At the RPBE//rev-vdW-DF2 level, the reaction CH2CH2I* → CH2CHI* + H* on Mo(110) (remark: the path may rise further; only an estimate, as no saddle converged; a reactant or product has no intact minimum) shows an activation barrier relative to the adsorbed reactant of 0.19 eV.
At the RPBE//rev-vdW-DF2 level, the surface step Si3H8(ads) → SiH3SiHSiH3(ads) + H(ads) on CsCl-structured RuSi(110) with mixed Ru/Si termination (remark: an adsorbate has partly split; the surface itself rearranges; it probably has a faster way to split) shows an activation barrier relative to the adsorbed reactant of 0.70 eV.
At the rev-vdW-DF2 level, CHNH(ads) → CH(ads) + NH(ads) on C54-phase TiSi2(111) with Si termination (remark: this method missed its lab check; the surface itself rearranges) shows an activation barrier relative to the adsorbed reactant of 1.02 eV.
At the rev-vdW-DF2 level, the reaction C2* → 2 C* on Si-terminated tetragonal MoSi2(112) (remark: this method missed its lab check; the surface itself rearranges; a much lower path may exist) shows an activation barrier relative to the adsorbed reactant of 2.01 eV.
According to optB88-vdW//rev-vdW-DF2, the dissociation step *Al(CH3)ClF → *AlClF + *CH3 on the (110) facet of IrAl terminated by both Al and Ir (remark: the same calculation in rev-vdW-DF2 missed its lab check; an earlier saddle may be higher) has an activation barrier relative to the adsorbed reactant of 0.40 eV and an ETS relative to the gas-phase reactant of -1.68 eV.
According to r2SCAN+rVV10//rev-vdW-DF2, the reaction CH3C(N)NH* → CH3C(N)N* + H* on Co(0001) (remark: the same calculation in rev-vdW-DF2 missed its lab check) has an activation barrier relative to the adsorbed reactant of 1.46 eV.
According to optB88-vdW//rev-vdW-DF2, cleavage of oxygen from surface-bound MoOCl2, with MoCl2 and O both staying adsorbed, on Mo5Si3(110) terminated by silicon (remark: the same calculation in rev-vdW-DF2 missed its lab check) has an activation barrier relative to the adsorbed reactant of 0.81 eV.
At the RPBE//rev-vdW-DF2 level, CH2NH2(ads) → CH2(ads) + NH2(ads) on Ru(10-11) shows an activation barrier relative to the adsorbed reactant of 1.13 eV.
At the RPBE//rev-vdW-DF2 level, the reaction SiFCH3* → SiCH3* + F* on Co/Si-terminated CoSi(100) shows an activation barrier relative to the adsorbed reactant of 0.62 eV.
According to RPBE//rev-vdW-DF2, CH2CH(ads) → CH2(ads) + CH(ads) on Ir(211) has an activation barrier relative to the adsorbed reactant of 1.44 eV.
At the optB88-vdW//rev-vdW-DF2 level, CHOH(ads) → COH(ads) + H(ads) on Si-terminated PtSi(011) (axes b < a < c) (remark: the same calculation in rev-vdW-DF2 missed its lab check) shows an activation barrier relative to the adsorbed reactant of 1.56 eV.
At the RPBE//rev-vdW-DF2 level, the dissociation of adsorbed Al(CH3CH(CH2)CH3)Br into adsorbed Al(CH3CH(CH2)CH3) and adsorbed Br on the Al-terminated Al3Ti(110) surface shows an activation barrier relative to the adsorbed reactant of 0.19 eV.